First-principles data

NiAs-type SnCu was studied in AM05, where its density of electronic states g(E) within roughly 0.4 eV on either side of the Fermi level equals 0.302 states/eV per atom.